Si(001)-(2×1) surface terminated with hydrogen except at the reaction site, band of the Ge-Si stretch of SiH3 bonded to Ge (mixed with the motion of the slab's own bonds; one mode per cell) at the reacting site after the step SiH3Cl(g) → SiH3* + Cl* (at the two atoms of one dimer (bare Ge and bare Ge)), 2.4 nm² cell / GGA-PBEsol (remark: not checked against measurements; the product may have lower forms; rough, from few k-points) / IR intensity per cell summed over both in-plane directions 0.4 km/mol
reaction Ti(CH3)Cl3(g) + 7/2 SiH3N(CH3)2(g) → TiSi2(s) + 7/2 CH3NCH2(g) + 3/2 SiCl2(g) + 13/2 H2(g) + CH4(g) / CCSD(T) with measured sublimation enthalpies and rev-vdW-DF2's formation energy of the solid / reaction enthalpy ΔH at T = 298 K 5.07 eV
a-InGaZnO4 (cooling rate 270 K/ps), O atom (bonded to 1 In, 1 Ga and 1 Zn; 2.85 Å from the defect) at an O vacancy holding one H (charge +1; as H on metal; the missing O was bonded to 1 In, 1 Ga and 2 Zn; nearest metals Ga at 1.9 Å, Zn at 2.4 Å, Zn at 2.5 Å, In at 2.8 Å and Ga at 3.3 Å) / r²SCAN (remark: such values missed their lab check; a learned potential made the glass) / ¹⁷O quadrupolar coupling constant C_Q 5.11 MHz / EFG asymmetry parameter η 0.59
Sn_5 cluster on Ru(0001) with a 1/4 ML (2×2) O overlayer in hcp hollow sites, lowest heaped or upright form / r²SCAN+rVV10 (remark: the slab's magnetism may be an artefact) / d_min(Sn-Sn) in the cluster 2.87 Å / min. distance to a surface oxygen atom 2.33 Å / Σq_Bader over the cluster atoms 1.60 e / cluster-projected net spin moment, Hirshfeld scheme 0.0 μ_B / metal–support adhesion energy of the whole cluster, with the free cluster held in its adsorbed shape (positive if bound) 9.53 eV
low quartz (SiO2), hydrogen interstitial defect neighboring a hydrogen interstitial defect (H_i–H_i), charge -1, spin 1/2, about C2 symmetry, nucleus: H with 1 H at 1.39 Å and 1 Si at 1.63 Å, part of the defect and with the most spin, mean of 2 alike / DD-PBE0 on HSE06 geometries (remark: this charge is never the stable one) / ¹H isotropic hyperfine coupling constant 681 MHz / ¹H anisotropic hyperfine constant b (A∥ = a + 2b) 7.23 MHz / ∫(ρ↑ − ρ↓) dV over the atom's Voronoi cell 0.408 electrons
one Pd atom on free-standing monolayer 1T-TiS2 with two S vacancies, one in each face and as close as they can be, where it lands / r²SCAN+rVV10 (remark: this method missed its lab check) / absolute out-of-plane displacement from the sheet mid-plane 1.19 Å
monoclinic HfO2 [P2_1/c, No. 14], nickel interstitial defect (Ni_i), charge +1, spin 1/2, about Ci symmetry, nucleus: Ni with 4 O at 1.98 to 1.99 Å and 2 Hf at 2.47 to 2.48 Å, part of the defect and with the most spin / r²SCAN on HSE06 geometries (remark: transition-metal guests' couplings missed their lab check; the orbital term is left out, and may be large) / axial nickel-61 hyperfine coupling constant b (convention A∥ = a + 2b) 79.6 MHz
Mo (110), bare, isopropoxodimethylaluminium adsorbed, 1.12 nm² cell, gas at 10 Pa / transition-state theory on optB88-vdW//r²SCAN+rVV10 (remark: not checked against measurements) / log10 of the equilibrium fractional coverage by the intact molecule at 250 °C, ignoring reactions 0.0
the gas-phase dissociative electron attachment e⁻ + InH2(NH2) → InH2⁻ + NH2 / PBE0-D3(BJ)//ωB97X-D3(BJ) (remark: not checked against measurements) / 0 K thermochemical limit for the reaction 1.84 eV
Br-covered NiAl(110) at a coverage of 1.1 Br atoms/nm², starting from the clean surface, 0.92 nm² cell / r²SCAN+rVV10 (remark: from a provisional projection) / mean Br-Ni ICOHP (added Br bonded to 1 Al and 2 Ni) -0.91 eV / mean Br-Ni bond order ICOBI (added Br bonded to 1 Al and 2 Ni) 0.16 / mean Br-Al ICOHP (added Br bonded to 1 Al and 2 Ni) -3.74 eV / mean Br-Al bond order ICOBI (added Br bonded to 1 Al and 2 Ni) 0.51
parallel-aligned MoSe2 bilayer with the top layer shifted halfway from AbA BcB to AbA CaC stacking, sites lettered from the bottom, anions in capitals, in an applied vertical field D/ε0, positive upward, atoms held fixed / rev-vdW-DF2 (remark: not checked against measurements) / energy relative to AbA BcB stacking under an applied field of -2 V/nm 17.93 meV per unit cell / energy relative to AbA BcB stacking under an applied field of -1 V/nm 17.67 meV per unit cell / energy relative to AbA BcB stacking under an applied field of -0.4 V/nm 17.51 meV per unit cell / energy relative to AbA BcB stacking under an applied field of 0 V/nm 17.40 meV per unit cell / energy relative to AbA BcB stacking under an applied field of 0.4 V/nm 17.28 meV per unit cell / energy relative to AbA BcB stacking under an applied field of 1 V/nm 17.11 meV per unit cell
the gas-phase reaction Zr(MeCp)2Me(OMe) + HF → Zr(MeCp)2MeF + MeOH / ωB97M-V//PBE0-D3(BJ) (remark: not checked against measurements) / enthalpy of reaction at 298 K -50.4 kJ/mol / G(products) − G(reactants) at 298 K and 1 bar -58 kJ/mol / G(products) − G(reactants) at 500 K and 1 bar -64 kJ/mol / G(products) − G(reactants) at 700 K and 1 bar -70 kJ/mol
an O vacancy near the interface of amorphous Al2O3 on amorphous InGaZnO4, 0.2 Å into the amorphous InGaZnO4 from interface 1, total charge +1, reaction: H in the O vacancy → the vacancy + H on a nearby anion / HSE06 + transition-state theory with a kT/h prefactor (remark: one path at one site in one model; not checked against measurements) / log10(kf/s⁻¹) with zero-point energy correction at 125 °C -7.7 / log10(kf/s⁻¹) with zero-point energy correction at 400 °C 0.9
perovskite-type SrTiO3/SrSnO3 superlattice with (111) interfaces, 3 and 1 cation planes in turn, stress-free, space group C2/m, pseudocubic axes a ≤ b ≤ c / PBEsol on r²SCAN+rVV10 geometries (remark: not checked against measurements) / average Born effective charge of Sn along the a axis 5.19 e / site-averaged b-axis Born effective charge of tin 5.20 e / mean Z*cc(Sn) 5.20 e / average Born effective charge of O along the a axis -2.96 e / site-averaged b-axis Born effective charge of oxygen -2.96 e / mean Z*cc(O) -2.96 e
a single Ge adatom on bare θ-TaN(0001), ending in Ta / RPBE (remark: not checked against measurements) / adsorption energy relative to the free atom (negative = bound) -4.468 eV
monoclinic ZrO2 [P2_1/c, No. 14], magnesium-on-zirconium substitution (Mg_Zr), charge -1, spin 1/2, about C1 symmetry, nucleus: O with 2 Zr at 1.99 to 2.02 Å and 1 Mg at 2.14 Å, 2.76 Å from the atom with the most spin / r²SCAN on HSE06 geometries (remark: this charge is never the stable one; in a test radical the isotropic part was over 25% off the all-electron value) / a_iso(¹⁷O) -6.00 MHz / ¹⁷O anisotropic HFCC A_aniso (A∥ = A_iso + 2A_aniso) -6.51 MHz